Simulation summary

Ba-Ir-Cu compound BaIrCu₂ [R3m] by r²SCAN → C_abs/V of a small sphere in water (400–700 nm) 16 μm²/μm³, C_abs/V of a small sphere in water (700–1350 nm) 4.9 μm²/μm³